DFT results

compound & space group & case & method & result \\
\hline
YLuTa2O8 & C2 & Ir substituting for Ta (site 1 of 2), 1 in 4 & r²SCAN & net spin moment of the cell 2 μB; largest spin moment on one atom 1.125 μB \\
ordered Hf0.25Zr0.25Ti0.5S2 & #12 & 2D slab, 2 layers & rev-vdW-DF2 & electron affinity 5.8 eV \\
Mn5Ni6Pt & #47 & - & GGA-PBEsol & lattice constant a 3.312 Å; lattice constant b 5.358 Å; lattice constant c 8.040 Å \\
MgLa2PtO6 & P21/c & - & HSE06 & formation energy -2.6 eV per atom \\